Calculated properties

MoF6_ads + AlH2_ads → MoF5_ads + AlH2F_ads over Mo(110) by harmonic transition-state theory on RPBE//rev-vdW-DF2 (remark: an adsorbed state has a lower form, perhaps behind a barrier; a lower path, on which other bonds change too, may exist; only an estimate, as no saddle converged) → log10 of the forward rate constant in s⁻¹ at 200 °C, per site at unit coverages 11.5, log10 of the forward rate constant in s⁻¹ at 300 °C, per site at unit coverages 11.6, log10 of the forward rate constant in s⁻¹ at 400 °C, per site at unit coverages 11.6
reaction Ru(CH3)Cp(CO)2* + O* → Ru(cyclo[CCHCHCHCH])(CH3)(CO)2* + OH* on Ru(0001) by harmonic transition-state theory on optB88-vdW//rev-vdW-DF2 (remark: the same calculation in rev-vdW-DF2 missed its lab check on barriers) → log10 of the forward rate constant in s⁻¹ at 200 °C, per site at unit coverages 0.4, log10 of the forward rate constant in s⁻¹ at 300 °C, per site at unit coverages 2.6, log10 of the forward rate constant in s⁻¹ at 400 °C, per site at unit coverages 4.1, log10(k_rev/s⁻¹) at 300 °C, per site at unit coverages -4.8